When cubic Sn<sub>4</sub>Se<sub>3</sub>S [Pm-3m] (+3.6% biaxial (111) strain at constant perpendicular cell length) is calculated with PBE, the average nearest-neighbor distance ⟨d<sub>NN</sub>⟩ is 3.075 angstrom, the distance from sulfur to the closest atom in its first coordination shell is 3.075 angstrom and the maximum distance from S to its first-shell neighbors is 3.075 angstrom.

When monoclinic Zn<sub>7</sub>MgO<sub>8</sub> [Pm] (under uniaxial strain of +1.6% in the [010] direction, other dimensions fixed) is calculated with PBE, the average nearest-neighbor distance ⟨d<sub>NN</sub>⟩ is 2.006 angstrom, the distance from magnesium to the closest atom in its first coordination shell is 1.994 angstrom and the maximum distance from Mg to its first-shell neighbors is 2.007 angstrom.

We ran PBE on orthorhombic TaHf<sub>2</sub>Y [Pmm2] (-2.4% biaxial (001) strain at constant perpendicular cell length) and found that its average nearest-neighbor distance ⟨d<sub>NN</sub>⟩ is 3.014 angstrom, its distance from yttrium to the closest atom in its first coordination shell is 3.090 angstrom and its maximum distance from Y to its first-shell neighbors is 3.283 angstrom.

We ran PBE on cubic OsSi [P2<sub>1</sub>3] (cell parameters taken from FeSi) and found that its average nearest-neighbor distance ⟨d<sub>NN</sub>⟩ is 2.310 angstrom and its average of the 13 shortest interatomic distances from the Os site is 2.545 angstrom.

We ran PBE on trigonal AlInCu<sub>2</sub>O<sub>4</sub> [P-3m1] (cell parameters taken from Cu<sub>2</sub>GaAlO<sub>4</sub>) and found that its average nearest-neighbor distance ⟨d<sub>NN</sub>⟩ is 1.858 angstrom and its average of the 6 shortest interatomic distances from the In site is 2.093 angstrom.

We ran PBE on a sheet of GeSc2SeTe3 and found that its average nearest-neighbor distance ⟨d<sub>NN</sub>⟩ is 2.817 angstrom, its thickness between the outermost atoms is 10.65 angstrom, its lattice parameter along the a axis is 4.011 angstrom and its average of the 6 shortest interatomic distances from the Sc site is 2.853 angstrom.

When orthorhombic Ge<sub>3</sub>Si<sub>3</sub>C<sub>2</sub> [Pmm2] (+3.6% biaxial (001) strain at constant perpendicular cell length) is calculated with PBEsol, the average nearest-neighbor distance ⟨d<sub>NN</sub>⟩ is 2.153 angstrom, the distance from germanium to the closest atom in its first coordination shell is 2.149 angstrom and the maximum distance from Ge to its first-shell neighbors is 2.438 angstrom.

We ran r2SCAN on a free-standing 2D crystal of SnTiZrSe<sub>6</sub> (isotropic in-plane strain of +2.4%) and found that its average nearest-neighbor distance ⟨d<sub>NN</sub>⟩ is 2.625 angstrom, its thickness between the outermost atoms is 3.199 angstrom, its distance from selenium to the closest atom in its first coordination shell is 2.504 angstrom and its maximum distance from Se to its first-shell neighbors is 2.845 angstrom.

When trigonal ScLa<sub>3</sub>O<sub>6</sub> [P3m1] (cell parameters taken from La<sub>3</sub>YO<sub>6</sub>) is calculated with PBE, the average nearest-neighbor distance ⟨d<sub>NN</sub>⟩ is 2.329 angstrom and the average of the 4 shortest interatomic distances from the Sc site is 2.195 angstrom.

We ran PBEsol on a free-standing 2D crystal of SbNbC<sub>2</sub> (uniaxially strained in-plane by -1.2%, normal to a shortest lattice vector) and found that its average nearest-neighbor distance ⟨d<sub>NN</sub>⟩ is 2.081 angstrom, its thickness between the outermost atoms is 3.666 angstrom, its distance from niobium to the closest atom in its first coordination shell is 2.009 angstrom, its maximum distance from Nb to its first-shell neighbors is 2.103 angstrom and its lateral strain ε<sub>lat</sub> (in-plane) is 0.499 %.

When orthorhombic Ti<sub>2</sub>OTeCl<sub>2</sub> [Pmm2] (cell parameters taken from Cr<sub>2</sub>OTeCl<sub>2</sub>) is calculated with rev-vdW-DF2, the average nearest-neighbor distance ⟨d<sub>NN</sub>⟩ is 2.291 angstrom and the average of the 2 shortest interatomic distances from the Ti site is 2.127 angstrom.

When cubic Sc<sub>4</sub>ZnCdO<sub>8</sub> [F-43m] (sheared by +1.5% between the [110] and [001] axes) is calculated with r2SCAN, the average nearest-neighbor distance ⟨d<sub>NN</sub>⟩ is 2.085 angstrom, the distance from oxygen to the closest atom in its first coordination shell is 2.051 angstrom and the maximum distance from O to its first-shell neighbors is 2.167 angstrom.

We ran r2SCAN on AsGaS2Te [Imm2] (on the lattice of SbGaS2Te) and found that its average nearest-neighbor distance ⟨d<sub>NN</sub>⟩ is 2.373 angstrom and its average of the 4 shortest interatomic distances from the As site is 2.625 angstrom.

When rhombohedral CoAgO<sub>2</sub> [R-3m] (under uniaxial strain of +1.5% in the [0001] direction, other dimensions fixed) is calculated with PBEsol, the average nearest-neighbor distance ⟨d<sub>NN</sub>⟩ is 1.962 angstrom, the distance from silver to the closest atom in its first coordination shell is 2.152 angstrom and the maximum distance from Ag to its first-shell neighbors is 2.152 angstrom.

We ran PBE on gahnite (Al<sub>2</sub>ZnO<sub>4</sub>) (under uniaxial strain of -2.4% in the [001] direction, other dimensions fixed) and found that its average nearest-neighbor distance ⟨d<sub>NN</sub>⟩ is 1.913 angstrom, its distance from zinc to the closest atom in its first coordination shell is 1.956 angstrom and its maximum distance from Zn to its first-shell neighbors is 1.956 angstrom.

When MoReSn2S8 [P3m1] (-3% biaxial strain in the (0001) plane, other dimensions held) is calculated with PBE+D3(BJ), the average nearest-neighbor distance ⟨d<sub>NN</sub>⟩ is 2.468 angstrom, the distance from molybdenum to the closest atom in its first coordination shell is 2.430 angstrom and the maximum distance from Mo to its first-shell neighbors is 2.435 angstrom.

When CsCl-type CaTl [Pm-3m] (+3.38% shear strain between [001] and [110]) is calculated with PBE, the average nearest-neighbor distance ⟨d<sub>NN</sub>⟩ is 3.327 angstrom, the distance from calcium to the closest atom in its first coordination shell is 3.327 angstrom and the maximum distance from Ca to its first-shell neighbors is 3.435 angstrom.

When monoclinic BiScSr<sub>2</sub>O<sub>6</sub> [C2/c] (cell parameters taken from Sr<sub>2</sub>ScTaO<sub>6</sub>) is calculated with PBEsol, the average nearest-neighbor distance ⟨d<sub>NN</sub>⟩ is 2.136 angstrom and the average of the 6 shortest interatomic distances from the Bi site is 2.062 angstrom.

We ran r2SCAN on tetragonal Al<sub>12</sub>MoTaTi<sub>2</sub> [P4/mmm] (sheared by +3% between the [110] and [001] axes) and found that its average nearest-neighbor distance ⟨d<sub>NN</sub>⟩ is 2.686 angstrom, its distance from tantalum to the closest atom in its first coordination shell is 2.692 angstrom and its maximum distance from Ta to its first-shell neighbors is 2.899 angstrom.

When trigonal Mo<sub>3</sub>WN<sub>4</sub> [P-3m1] (under uniaxial strain of +2% in the [1-100] direction, other dimensions fixed) is calculated with LDA, the average nearest-neighbor distance ⟨d<sub>NN</sub>⟩ is 2.155 angstrom, the distance from nitrogen to the closest atom in its first coordination shell is 2.151 angstrom and the maximum distance from N to its first-shell neighbors is 2.180 angstrom.

When Al2TeO6 [P42/mnm] is calculated with PBE (remark: doubtful), the average nearest-neighbor distance ⟨d<sub>NN</sub>⟩ is 1.917 angstrom.

We ran PBEsol on a free-standing 2D crystal of InSbSe<sub>3</sub> and found that its average nearest-neighbor distance ⟨d<sub>NN</sub>⟩ is 2.755 angstrom, its thickness between the outermost atoms is 6.526 angstrom, its lattice parameter along the a axis is 3.988 angstrom and its average of the 6 shortest interatomic distances from the In site is 2.789 angstrom.

When monoclinic Al<sub>2</sub>GaSc<sub>3</sub>N<sub>6</sub> [Cm] (sheared by +2.25% between the [100] and [001] axes) is calculated with PBEsol, the average nearest-neighbor distance ⟨d<sub>NN</sub>⟩ is 1.957 angstrom, the distance from scandium to the closest atom in its first coordination shell is 2.030 angstrom and the maximum distance from Sc to its first-shell neighbors is 2.164 angstrom.

When TiTaSi2 [P-6m2] (-3.6% biaxial strain in the (010) plane, other dimensions held) is calculated with PBEsol, the average nearest-neighbor distance ⟨d<sub>NN</sub>⟩ is 2.566 angstrom, the distance from tantalum to the closest atom in its first coordination shell is 2.620 angstrom and the maximum distance from Ta to its first-shell neighbors is 2.914 angstrom.